Calculations on tetragonal Ba₄Sb₂O in I4mm with HSE yield a theoretical least direct gap of 1.20 eV.